| crystal | system | functional | remark | polarization reversal barrier [meV per formula unit] | ΔE between final and initial polarization states, E_final − E_initial, with dopants kept on their original sites [meV per formula unit] | P_sp (half the switching charge along c) [μC/cm²] |
|---|---|---|---|---|---|---|
| Sn-doped wurtzite Zn₀.₆₇Mg₀.₃₃O with Sn on 2.08% of cation sites and charge-compensating vacancies on 2.08% of cation sites | zero stress, single Zn₃₀Mg₁₆SnO₄₈ SQS, homogeneous polarization switching via the nonpolar h-BN-like phase | PBEsol | not checked against measurements | 28.8 | 2.5 | 74.0 |